- Al2Sc [Fd-3m], free-standing 1.96 nm thick (111) film, 17 atomic layers, both faces Al-terminated and cut 1.64 Å above the next Sc layer, 300 K, current along [10-1], by projection on atomic spheres: r2SCAN fraction of the ballistic conductance carried by layer 1 from the top (Al) 3.7 %, fraction of the ballistic conductance carried by layer 2 from the top (Sc) 10.4 %, fraction of the ballistic conductance carried by layer 3 from the top (Al) 0.7 %, fraction of the ballistic conductance carried by layer 4 from the top (Sc) 11.1 %, fraction of the ballistic conductance carried by layer 5 from the top (Al) 2.5 %, fraction of the ballistic conductance carried by layer 6 from the top (Sc) 9.4 %
- tantalum disilicide [P6$_{2}$22], substrate-free layer, 1.61 nm thick, parallel to the (10$\bar{1}$0) plane, 23-layer slab, Si-terminated on both sides, outermost Si–Si interlayer spacing 0.66 Å before relaxation, transport along [1$\bar{2}$10] at 300 K, projected onto atomic spheres: r2SCAN fraction of the ballistic conductance carried by layer 7 from the top (Si) 1.1 %, fraction of the ballistic conductance carried by layer 8 from the top (Si) 1.0 %, fraction of the ballistic conductance carried by layer 9 from the top (Ta) 11.9 %, fraction of the ballistic conductance carried by layer 10 from the top (Si) 0.7 %, fraction of the ballistic conductance carried by layer 11 from the top (Si) 1.2 %, fraction of the ballistic conductance carried by layer 12 from the top (Ta) 7.8 %
- MoP [P-6m2], free-standing 1.13 nm thick (11-20) film, 7 atomic layers, with 5.6 H atoms/nm² adsorbed in an ordered layer on the top face, 300 K, current along [0001], by projection on atomic spheres: r2SCAN (remark: magnetic here, unlike the bulk, perhaps spuriously; functionals differ widely on its moments) G$_{ads}$/G$_{total}$ (ballistic, adsorbed H) 0.2 %, fraction of the ballistic conductance carried by layer 1 from the top (Mo/P) 19.6 %, fraction of the ballistic conductance carried by layer 2 from the top (Mo/P) 12.1 %, fraction of the ballistic conductance carried by layer 3 from the top (Mo/P) 13.7 %, fraction of the ballistic conductance carried by layer 4 from the top (Mo/P) 14.2 %, fraction of the ballistic conductance carried by layer 5 from the top (Mo/P) 11.2 %
- tantalum phosphide [I4$_{1}$md], freestanding [110]-oriented nanowire, 1.57 nm in diameter,, 58 atoms per unit cell, composition Ta$_{29}$P$_{29}$, T = 300 K, transport along the wire axis, projected onto atomic spheres: r2SCAN (remark: partly reconstructed from the ideal cut; magnetic here, unlike the bulk, perhaps spuriously; another spin state competes) relative contribution of under-coordinated atoms to the ballistic conductance 68.0 %
- diplatinum silicide [I4/mmm], substrate-free layer, 2.96 nm thick, parallel to the (101) plane, 27 atomic planes, both surfaces ending in Pt 0.82 Å above the adjacent Si plane as cut, current in the [010] direction at 300 K, from atomic-sphere projections: r2SCAN fraction of the ballistic conductance carried by layer 13 from the top (Pt) 4.7 %, fraction of the ballistic conductance carried by layer 14 from the top (Si) 1.0 %
- aluminum [Fm$\bar{3}$m], substrate-free layer, 1.13 nm thick, parallel to the (110) plane, 8 atomic layers thick, [1$\bar{1}$0] transport at 300 K, states projected onto atom-centered spheres: r2SCAN fraction of the ballistic conductance carried by layer 5 from the top 12.0 %, fraction of the ballistic conductance carried by layer 6 from the top 11.5 %
- Al$_{3}$Os$_{2}$ [I4/mmm], substrate-free layer, 3.09 nm thick, parallel to the (101) plane, 51-layer slab, Al-terminated on both sides, outermost Al–Al interlayer spacing 0.59 Å before relaxation, transport along [010] at 300 K, projected onto atomic spheres: r2SCAN (remark: magnetic here, unlike the bulk, perhaps spuriously; functionals differ widely on its moments) fraction of the ballistic conductance carried by layer 25 from the top (Al) 0.4 %, fraction of the ballistic conductance carried by layer 26 from the top (Al) 0.2 %, fraction of the ballistic conductance carried by layer 27 from the top (Al) 0.4 %, fraction of the ballistic conductance carried by layer 28 from the top (Os) 4.8 %, fraction of the ballistic conductance carried by layer 29 from the top (Os) 5.0 %, fraction of the ballistic conductance carried by layer 30 from the top (Al) 0.4 %
- WC [P-6m2], free-standing 1.28 nm thick (0001) film, 9 atomic layers, both faces W-terminated, with 6.8 O atoms/nm² adsorbed in an ordered layer on the top face, 300 K, current along [11-20], by projection on atomic spheres: r2SCAN fraction of the ballistic conductance carried by layer 6 from the top (C) 0.9 %, fraction of the ballistic conductance carried by layer 7 from the top (W) 12.5 %, fraction of the ballistic conductance carried by layer 8 from the top (C) 3.3 %, fraction of the ballistic conductance carried by layer 9 from the top (W) 31.2 %
- triniobium aluminide [Pm$\bar{3}$n], substrate-free layer, 0.98 nm thick, parallel to the (100) plane, 7-atomic-layer film at 300 K, mixed Al–Nb termination at each surface, current flow along the less conducting <100> direction in the film plane, from atomic-sphere projection weights: r2SCAN (remark: magnetic here, unlike the bulk, perhaps spuriously; functionals differ widely on its moments) fraction of the ballistic conductance carried by layer 1 from the top (Al/Nb) 16.4 %, fraction of the ballistic conductance carried by layer 2 from the top (Nb) 7.5 %, fraction of the ballistic conductance carried by layer 3 from the top (Al/Nb) 21.5 %, fraction of the ballistic conductance carried by layer 4 from the top (Nb) 8.6 %, fraction of the ballistic conductance carried by layer 5 from the top (Al/Nb) 14.4 %, fraction of the ballistic conductance carried by layer 6 from the top (Nb) 9.1 %
- OsSi [Pm-3m], free-standing 1.91 nm thick (100) film, 13 atomic layers, both faces Si-terminated, 300 K, current along [010], by projection on atomic spheres: r2SCAN (remark: magnetic here, unlike the bulk, perhaps spuriously; functionals differ widely on its moments; another spin state competes) fraction of the ballistic conductance carried by layer 7 from the top (Si) 2.2 %
- HfSi2 [Cmcm], free-standing 1.89 nm thick (110) film, 32 atomic layers, both faces Si-terminated and cut 0.38 Å above the next Si layer, 300 K, current along [001], by projection on atomic spheres: r2SCAN fraction of the ballistic conductance carried by layer 1 from the top (Si) 4.6 %, fraction of the ballistic conductance carried by layer 2 from the top (Si) 3.3 %, fraction of the ballistic conductance carried by layer 3 from the top (Si) 3.4 %, fraction of the ballistic conductance carried by layer 4 from the top (Hf) 8.0 %, fraction of the ballistic conductance carried by layer 5 from the top (Hf) 7.7 %, fraction of the ballistic conductance carried by layer 6 from the top (Si) 1.4 %
- AlMo$_{3}$ [Pm$\bar{3}$n], freestanding [110]-oriented nanowire, 0.81 nm in diameter,, 24 atoms per unit cell, composition Al$_{6}$Mo$_{18}$, T = 300 K, transport along the wire axis, projected onto atomic spheres: r2SCAN (remark: magnetic here, unlike the bulk, perhaps spuriously; functionals differ widely on its moments; its moments gain little, and may vanish with more k-points; very sensitive to the Fermi level) relative contribution of under-coordinated atoms to the ballistic conductance 90.0 %